hybrid DFT (HSE06) gives In₃Sc₆CdMg₂ (C2/m, No. 12) (remark: doubtful: the cell and its end members may not have kept one structure) an energy of mixing from MgSc2In and CdSc2In in the P4/mmm structure of 3.259 meV/atom.